compound & space group & system & method & remark & result \\
\hline
two-atom system of uncharged Xe and Os in free space & - & state: lowest found, energy reference: free atoms & scalar-relativistic LDA & not checked against measurements & interaction energy (0.9 Å apart) 509.0 eV; interaction energy (1 Å apart) 323.0 eV; interaction energy (1.1 Å apart) 207.9 eV \\
bare Ru(0001) surface & - & reaction HfCp(NMe2)3 → Hf(C5H5)(NMe2)2* + NMe2* (HfCp(NMe2)3 = (cyclopentadienyl)tris(dimethylamido)hafnium) at a full inhibitor layer of diethyl sulfide (bound by Et2S → C2H5S* + C2H5*; 2.5 per nm²), lateral cell area: 1.57 nm² & rev-vdW-DF2//r²SCAN+rVV10 & not checked against measurements; the inhibitors move aside, over an unknown barrier & reaction energy (from the separated reactants to the adsorbed products) 1.58 eV \\
cassiterite (SnO2) & - & scandium incorporated on the tin sublattice, charge state -1, free-carrier scattering neglected, defect concentration 1 × 10²⁰ cm⁻³, directionally averaged & PBEsol (partly with r²SCAN force constants) + T-matrix and Boltzmann transport & the same calculation in r2SCAN missed its lab check on dopants that give free carriers & lattice thermal conductivity at 300 K (with only the defect's mass change) 34.3 W/(m K) \\
the coincidence interface of Rh(111) with Al-terminated α-Al2O3(0001) & - & matched at 3:1 surface cells, rotated by 30°, Al2O3 strained by -2.2% and -2.2% & DFT-PBEsol & not checked against measurements; an idealized interface; its electronic or magnetic state is unsure & work of cleaving inside the Rh, leaving its interfacial layer attached 5.27 J/m² \\
hexagonal LiPd & P-6m2 & - & r²SCAN + Boltzmann transport & this method missed its lab check & electron mean free path at 295 K, as ρλ over the phonon-limited resistivity (along a) 39.2 nm; electron mean free path at 295 K, as ρλ over the phonon-limited resistivity (along c) 36.5 nm; current-weighted electron mean free path at 295 K (along a) 41.3 nm; current-weighted electron mean free path at 295 K (along c) 40.5 nm \\
α-quartz SiO2 & P3221 & pair made of a missing silicon atom and sulfur incorporated on the oxygen sublattice, q = -2 & DFT-r2SCAN & - & Bader charge of O (one atom 3.0 Å from the defect's centre) -1.61 e; Bader charge of O (one atom 3.2 Å from the defect's centre) -1.62 e; Bader charge of O (one atom 3.3 Å from the defect's centre) -1.61 e; Bader charge of Si (one atom 3.4 Å from the defect's centre) 3.22 e; Bader charge of O (one atom 3.5 Å from the defect's centre) -1.58 e; Bader charge of Si (one atom 3.6 Å from the defect's centre) 3.17 e \\
O-vacancy center near the interface of a nitrided SiO2 gate dielectric on polar-oriented 4H-SiC & - & 3.4 Å into the amorphous SiO2 from interface 2, the C face, (000-1), of 4H-SiC against nitrided SiO2, at a site bonded to 2 Si, Fermi level at the VBM of 4H-SiC, against O2 molecules & DFT-r2SCAN & one site in one model; not checked against measurements & formation energy (charge 0) 4.98 eV \\
atomic chlorine on the cobalt/silicon-terminated (100) face of CoSi precovered with silicon at 15.4 atoms/nm² & - & simulation cell of 1.17 nm² in the surface plane & optB88-vdW//rev-vdW-DF2 & the same calculation in rev-vdW-DF2 missed its lab check on clean surfaces; the surface itself rearranges; the layer rearranges into a higher form than its reference, and a lower one may exist & adsorption energy (negative if bound) -3.68 eV; change in adsorption energy from the clean surface (positive if weaker) -0.27 eV \\
polar orthorhombic HfO2 whose cation sites are 3.12% Y and 3.12% Sc, with 1.56% of the O sites vacant to compensate & - & stress-free, one Hf30YScO63 SQS, homogeneous ferroelectric reversal along the tetragonal-mediated path & DFT-r2SCAN & not checked against measurements & switching barrier 67.3 meV per formula unit; energy of the reversed state relative to the start, with the dopants left in place 10.2 meV per formula unit; spontaneous polarization (half the charge switched along c) 48.3 μC/cm² \\
polar Pca2₁ Hf0.5Zr0.5O2 containing Sc on 6.25% of cation sites together with compensating O-site vacancies on 1.56% of O sites & - & (001)-oriented film, ε = -3% (biaxial), one Hf15Zr15Sc2O63 special quasirandom structure, monodomain, x1 along the long cell axis, x3 along P referenced to fluorite & r²SCAN+rVV10 & not checked against measurements; functionals disagree widely & piezoelectric constant e33 -0.34 C/m² \\
the gas-phase dissociation nBuOH → nPr + CH2OH & - & parent molecule: 1-butanol & B2GP-PLYP-D3(BJ)//ωB97X-D3(BJ) & not checked against measurements & bond dissociation energy at 0 K 3.52 eV \\
cubic diamond (C) & - & bromine at a substitutional site, 1E20 defects/cc, defect charge +1, free-carrier scattering off & HSE06 (partly with r²SCAN force constants) + T-matrix and Boltzmann transport & the same calculation in r2SCAN missed its lab check on dopants that give free carriers; from a small supercell, whose images affect the defect strongly; the force constants are rough & lattice thermal conductivity at 300 K (free paths limited by boundaries to 20 nm) 59.4 W/(m K); lattice thermal conductivity at 300 K (free paths limited by boundaries to 100 nm) 142 W/(m K); lattice thermal conductivity at 300 K (free paths limited by boundaries to 1000 nm) 234 W/(m K) \\
gas-phase dissociation InMe(O2CH)⁻ → InMe + O2CH⁻ & - & - & ωB97M-V//ωB97X-D3(BJ) & not checked against measurements & dissociation energy at 0 K 1.44 eV \\
Al2O3 on cation-terminated In0.5Ga0.5As(001) & - & Al atom (bonded to 5 O at 1.87 to 1.97 Å; 4.5 Å into the amorphous Al2O3 from the interface) in a stack & HSE06 ΔSCF & atoms' shifts narrowly missed their lab check; one small model of the interface; the alloy is an ordered stand-in; the frozen core made Al's shifts 12% off in test molecules & core-level Al 2p binding-energy shift (relative to the mean line inside the amorphous Al2O3) 0.28 eV \\
gaseous Rh(O)H2⁺ & - & triplet, rearranged, cation of: dihydridooxorhodium & ωB97X-D3(BJ) & - & Hirshfeld charge on the Rh atom 0.88 e; Hirshfeld charge on the O atom -0.06 e; Hirshfeld charge on each H atom 0.09 e; Hirshfeld spin population on the Rh atom 1.04; Hirshfeld spin population on the O atom 0.95; Hirshfeld spin population on each H atom 0.00 \\
the reaction SiCl2CH3* → CH3* + SiCl2* on Si-terminated TiSi(210) (axes b < c < a) & - & - & optB88-vdW//rev-vdW-DF2 & the same calculation in rev-vdW-DF2 missed its lab check & activation barrier from the adsorbed reactant 1.36 eV \\
cubic Ir & Fm-3m & freestanding (111) thin film (t = 1.11 nm), number of atomic layers N = 5 & RPBE on rescaled r²SCAN geometries & - & largest atomic magnetic moment 0.00 μB \\
pristine W(110) & - & Cl atom (bonded to 3 W of the surface) of reacted HCl (split into Cl (on W) and H (on W)), areal coverage of 0.88 per square nanometer & RPBE ΔSCF on r²SCAN+rVV10 geometries & its lab check passed, but had no case like this; other products may be lower & core-level Cl 2p3/2 binding energy (from the Fermi level, calibrated to one measured line) 199.63 eV \\
a-InGaZnO4 & - & O atom (bonded to 1 In, 1 Ga and 1 Zn; 2.89 Å from the defect) at interstitial H (charge -1; as H on metal; nearest metals Zn at 1.8 Å, In at 2.0 Å, Ga at 2.8 Å, Ga at 3.1 Å and In at 3.2 Å) & DFT-r2SCAN & not checked against measurements; a learned potential made the glass; usually not the lowest form at this charge; without the cell's charged background, about 0.2 eV higher per unit of positive charge; with the core hole its sign may differ & initial-state O 1s binding-energy shift (relative to its element's mean in the defect-free film) 0.02 eV; initial-state O 1s binding-energy shift (relative to the same atom without the defect) 0.17 eV \\
a-InGaZnO (In:Ga:Zn = 3:1:1) & - & O atom (bonded to 1 In, 1 Ga and 1 Zn; to 2 In, 1 Ga and 1 Zn without the defect; 2.60 Å from the defect) at an O vacancy holding one H (charge +1; as H on metal; the missing O was bonded to 2 In and 2 Zn; nearest metals Zn at 1.8 Å, In at 2.2 Å, Zn at 2.6 Å, In at 3.1 Å and Ga at 3.1 Å) & DFT-r2SCAN & such values missed their lab check; a learned potential made the glass & quadrupole coupling C_Q of ¹⁷O 4.95 MHz; field-gradient asymmetry η 0.78 \\
HF on the hydroxylated (001) facet of monoclinic-phase HfO2 bearing 7.6 bridging OH nm⁻² & - & intact molecule, surface coverage 0.95 nm^-2 & RPA@PBEsol//r²SCAN+rVV10 & not checked against measurements; at best metastable, as a reacted form is lower in r2SCAN+rVV10 & adsorption energy (negative if bound) -0.54 eV \\
free-standing (11-20)-cut membrane of corundum-structured Ga2O3 (R-3c) comprising 6 cationic layers & - & Miller indices referred to a 5.0 × 5.0 × 13.4 Å cell, 2 H2O adsorbed per 39 Å² surface cell on each side & PBEsol on r²SCAN+rVV10 geometries & not checked against measurements & energy relative to the bulk β (C2/m) phase and free H2O at 0 K 66.9 meV per cation; energy of the crystal that it was cut from relative to the bulk β (C2/m) phase 24.7 meV per cation \\
amorphous Al2O3 surface bearing 7.2 OH groups per nm² & - & reaction O-[C3H7Cl2Si]* + MoCl5 → O-MoCl4* + [C3H7Cl2Si]Cl at a full inhibitor layer of trichloro(propyl)silane (bound by Si(nPr)Cl3 + H* → SiC3H7Cl2* + HCl; 2.7 per nm²), cell footprint 1.11 nm², gas pressure set to 10 Pa & transition-state theory on r²SCAN+rVV10 & not checked against measurements; one patch of a glass that a learned potential made; the slab has a lower form; with estimated vibrations & log10 of the prefactor of the reaction from the adsorbed state in s⁻¹ (400 °C) 10.6; log10 of the rate constant of the reaction from the adsorbed state in s⁻¹ (400 °C) -1.5 \\
hexagonal La2O3 & P-3m1 & oxygen self-interstitial, charge +1, spin 1/2, about Ci symmetry, nucleus: La with 7 O at 2.36 to 2.73 Å, 4.73 Å from the atom with the most spin, mean of 2 alike & PBEsol on HSE06 geometries & this charge is never the stable one & net spin on the atom (in its Voronoi cell) 0.001 electrons \\